{"compound": "monoclinic ordered In0.2Ga0.4Al0.4P0.6Sb0.4", "space_group": "Cm, #8", "method": "LDA", "energy of mixing from Ga3Al2P3Sb2 and In3Al2P3Sb2 in the Imm2 structure [meV/atom]": 10.25}